DFT results

[RPBE] Cu substituting for Ru at the Σ5 (210)[001] symmetric tilt grain boundary in CsCl-type RuAl, 0.84 solute atoms per nm² (remark: not checked against measurements; the solute's site lies off the boundary plane): ΔE_seg, most stable site, referenced to the like site in bulk RuAl (negative for binding) = 0.00 eV
[HSE06 on r²SCAN geometries] a-InGaO (In:Ga = 3:1), In atom (bonded to 4 O and 1 H; to 5 O without the defect; 1.89 Å from the defect) at an O vacancy holding one H (charge -1; as H on metal; the missing O was bonded to 3 In and 1 Ga; nearest metals In at 1.9 Å, In at 2.0 Å, Ga at 2.1 Å, In at 2.7 Å and Ga at 3.7 Å) (remark: such values missed their lab check, which had only other elements; a learned potential made the glass; it may ionize in a larger cell; metals trap two of the electrons, and in HSE06 such forms are almost never as stable as charge +1): ¹¹⁵In quadrupole coupling C_Q (eQV_zz/h) = 242 MHz